GGA-PBEsol gives SrPbTe2 (P4/mmm) a θ_D from elastic constants of 182.5 K.